Calculated properties

TiSnTe$_4$ [P3m1], (0001) plane strained biaxially by -0.75% by rVV10 -> volume 31.0 Å³/atom